Computed values

At the ωB97X-D3(BJ) level, the gas-phase abstraction Ti(CH3CH(CH3)O)4 + CH3 → Ti(CH3CH(CH3)O)3(CH3C(CH3)O) + CH4 shows a Ti Hirshfeld charge (first product) of 0.59 e, a length of the new carbon–hydrogen bond in the second reaction product of 1.10 angstrom, a Mayer bond order of the new C-H bond in the second product of 1.00 and a C Hirshfeld charge (product 2) of -0.17 e.